Computed values

Calculations on the (10-10) face of PdMnS₂ [R-3m] (3.6 Å slab) with hybrid DFT (HSE06) (remark: doubtful) yield an electron work function of 5.1 eV.
With DFT (r2SCAN), we obtain for Sn₂InAu₂Sb [R3m] an a-axis lattice constant of 4.953 Å and a c of 21.29 Å.
With DFT (r2SCAN), we obtain for ordered Mg₀.₂₅Cd₀.₇₅Se₀.₂₅Te₀.₇₅ [P3m1] an E_f of -0.7 eV atom⁻¹.
With EAM (force field), we obtain for Co2AgCu [I4/mmm] (remark: doubtful: it relaxed to a cell whose proportions differ from the given one's by over 8%) a bulk elastic modulus of 140 GPa.